## hexagonal yttrium(III) oxide (space group P3̄m1), substitutional Ta impurity at the Y site, 1/18 substitution
r²SCAN+rVV10 results
net magnetic moment of the simulation cell (spin only): 2 μ_B
largest single-site spin moment (m_max): 0.747 μ_B

## cubic Al₂Ti₆O (space group Fm3̄m), neutral Al monovacancy, supercell size: 36 atoms
r2SCAN meta-GGA results
remark: doubtful: the moment doesn't fit the electron count, so bands are partly filled on this k-mesh
net magnetic moment of the simulation cell (spin only): 3.887 μ_B
largest single-site spin moment (m_max): 0.184 μ_B

## xifengite (Fe₅Si₃), substitutional Co impurity at the Si site, 1/12 substitution
r2SCAN meta-GGA results
net magnetic moment of the simulation cell (spin only): 42.58 μ_B

## orthorhombic Ga₆NP₅ (space group C222), neutral P interstitial, supercell size: 24 atoms
r2SCAN meta-GGA results
net magnetic moment of the simulation cell (spin only): 1 μ_B
largest single-site spin moment (m_max): 0.140 μ_B

## K2CdPbO4 (space group P2/m), neutral K vacancy (site 2 of 2), 32-atom cell
r²SCAN+rVV10 results
net magnetic moment of the simulation cell (spin only): 1 μ_B
largest single-site spin moment (m_max): 0.125 μ_B

## orthorhombic YPS (space group Pnma), substitutional Sr impurity at the Y site (site 2 of 2), 1/16 substitution
r²SCAN+D3(BJ) results
remark: doubtful
net magnetic moment of the simulation cell (spin only): 0.001 μ_B
largest single-site spin moment (m_max): 0.000 μ_B

## orthorhombic copper metasilicate (CuSiO₃) (space group Pmma), substitutional Sn impurity at the Si site, Sn doping level: 25%
DFT-LDA results
remark: not the ground state; doubtful: the moment doesn't fit the electron count, so bands are partly filled on this k-mesh
net magnetic moment of the simulation cell (spin only): 3.722 μ_B
largest single-site spin moment (m_max): 0.565 μ_B

## CaMoSiO5 (space group C2/c), neutral O vacancy (site 2 of 3), 32-atom cell
DFT-LDA results
remark: doubtful: the moment doesn't fit the electron count, so bands are partly filled on this k-mesh
net magnetic moment of the simulation cell (spin only): 7.181 μ_B
largest single-site spin moment (m_max): 1.469 μ_B

## tetragonal AlFe₂Mn (space group I4/mmm), substitutional Sn impurity at the Al site, 1/8 substitution
DFT (PBEsol) results
remark: doubtful: the moment doesn't fit the electron count, so bands are partly filled on this k-mesh
net magnetic moment of the simulation cell (spin only): 0.595 μ_B
largest single-site spin moment (m_max): 2.323 μ_B

## orthorhombic AuScO₃ (space group Cmmm), neutral Au monovacancy (site 2 of 2), supercell size: 30 atoms
vdW-DF2 results
remark: doubtful: the run may have ended in a false, metastable or unconverged electronic or spin state
net magnetic moment of the simulation cell (spin only): 0.000 μ_B
largest single-site spin moment (m_max): 0.000 μ_B

## orthorhombic ZrMnCuS₄ (space group Imma), neutral Cu on the Zr site, supercell size: 28 atoms
HSE06 hybrid DFT results
remark: doubtful
net magnetic moment of the simulation cell (spin only): 13 μ_B
largest single-site spin moment (m_max): 4.071 μ_B

## tetragonal silver tetrabromomercurate (Ag₂HgBr₄) (space group I4̄2m), substitutional Se impurity at the Br site, 1/20 substitution
r2SCAN meta-GGA results
net magnetic moment of the simulation cell (spin only): 1 μ_B
largest single-site spin moment (m_max): 0.347 μ_B

## KC2N2I (space group C2/m), B substituting for C, 1 in 8
DFT (PBEsol) results
remark: doubtful: the cell isn't fully relaxed
net magnetic moment of the simulation cell (spin only): 1 μ_B
largest single-site spin moment (m_max): 0.150 μ_B

## rhombohedral ZnPdF₆ (space group R3̄), substitutional Ga impurity at the Zn site, 1/4 substitution
DFT (PBEsol) results
net magnetic moment of the simulation cell (spin only): 0.926 μ_B
largest single-site spin moment (m_max): 0.185 μ_B

## scheelite-type strontium molybdate (space group I4₁/a), substitutional Rh impurity at the Sr site, 1/4 substitution
r2SCAN meta-GGA results
net magnetic moment of the simulation cell (spin only): 1 μ_B
largest single-site spin moment (m_max): 0.709 μ_B

## α-nickel molybdate, substitutional Nb impurity at the Mo site (site 2 of 2), Nb doping level: 12.5%
r2SCAN meta-GGA results
net magnetic moment of the simulation cell (spin only): 15 μ_B
largest single-site spin moment (m_max): 1.657 μ_B

## rhombohedral tin(IV) sulfide (SnS₂) (space group R3̄m), substitutional Cr impurity at the Sn site (site 1 of 2), 1/12 substitution
r2SCAN meta-GGA results
net magnetic moment of the simulation cell (spin only): 2 μ_B
largest single-site spin moment (m_max): 2.859 μ_B

## LiTi3O6 (space group R3), neutral Ti vacancy (site 2 of 3), 40-atom cell
DFT-LDA results
net magnetic moment of the simulation cell (spin only): 0.003 μ_B
largest single-site spin moment (m_max): 0.000 μ_B

## orthorhombic Al₆GaP₃As₄ (space group Imm2), neutral Ga on the As site (site 4 of 4), supercell size: 28 atoms
DFT-LDA results
remark: doubtful: the moment doesn't fit the electron count, so bands are partly filled on this k-mesh
net magnetic moment of the simulation cell (spin only): 0.963 μ_B
largest single-site spin moment (m_max): 0.129 μ_B

## rock-salt magnesia, substitutional Ti impurity at the Mg site, 1/27 substitution
r2SCAN meta-GGA results
net magnetic moment of the simulation cell (spin only): 2 μ_B
largest single-site spin moment (m_max): 1.430 μ_B

## monoclinic ZnCd₃Se₂Te₂ (space group Pm), neutral Cd monovacancy (site 3 of 3), supercell size: 32 atoms
r2SCAN meta-GGA results
remark: doubtful: the moment doesn't fit the electron count, so bands are partly filled on this k-mesh
net magnetic moment of the simulation cell (spin only): 1.022 μ_B
largest single-site spin moment (m_max): 0.153 μ_B

## trigonal FeBaTeO₆ (space group P312), neutral O monovacancy, supercell size: 27 atoms
r2SCAN meta-GGA results
remark: doubtful
net magnetic moment of the simulation cell (spin only): 14 μ_B
largest single-site spin moment (m_max): 4.010 μ_B

## MnGaGe (space group P4/nmm), Sn substituting for Ga, 1 in 8
HSE06 hybrid DFT results
remark: doubtful
net magnetic moment of the simulation cell (spin only): 30.96 μ_B

## palmierite-type Nb₂Ba₃O₈ (space group R3̄m), substitutional Cs impurity at the Ba site (4-fold site), 1/6 substitution
HLE17 results
net magnetic moment of the simulation cell (spin only): 1 μ_B
largest single-site spin moment (m_max): 0.129 μ_B

## orthorhombic Ge₂STe (space group Pmc2₁), substitutional Al impurity at the Ge site (next to 1 S), 1/16 substitution
HSE06 hybrid DFT results
remark: doubtful
net magnetic moment of the simulation cell (spin only): 0.500 μ_B
largest single-site spin moment (m_max): 0.049 μ_B

## K2NiF4-type Ca2SiO4 (space group I4/mmm), Au substituting for Si, 1 in 5
r2SCAN meta-GGA results
net magnetic moment of the simulation cell (spin only): 1 μ_B
largest single-site spin moment (m_max): 0.443 μ_B

## zinc-blende InP (space group F-43m), Fe substituting for In, 1 in 16
DFT (PBEsol) results
remark: doubtful: the moment doesn't fit the electron count, so bands are partly filled on this k-mesh
net magnetic moment of the simulation cell (spin only): 3.889 μ_B
largest single-site spin moment (m_max): 2.811 μ_B

## Ag2InGaSe2Te2 (space group C2), Bi substituting for Se, 1 in 8
r2SCAN meta-GGA results
net magnetic moment of the simulation cell (spin only): 1 μ_B
largest single-site spin moment (m_max): 0.257 μ_B

## orthorhombic iodine oxide trifluoride (IOF₃) (space group P2₁2₁2₁), substitutional Sn impurity at the I site, Sn doping level: 25%
r²SCAN+D3(BJ) results
net magnetic moment of the simulation cell (spin only): 1 μ_B
largest single-site spin moment (m_max): 0.209 μ_B

## AlNbO4 (space group C2/c), neutral H interstitial, 24-atom cell
rev-vdW-DF2 results
net magnetic moment of the simulation cell (spin only): 1 μ_B
largest single-site spin moment (m_max): 0.571 μ_B

## Sr2As (space group I4/mmm), neutral Sr vacancy (8-fold site), 30-atom cell
r2SCAN meta-GGA results
net magnetic moment of the simulation cell (spin only): 2 μ_B
largest single-site spin moment (m_max): 0.082 μ_B

## sphalerite (zinc(II) sulfide), substitutional Co impurity at the Zn site, Co doping level: 6.25%
r²SCAN+rVV10 results
net magnetic moment of the simulation cell (spin only): 3 μ_B
largest single-site spin moment (m_max): 2.403 μ_B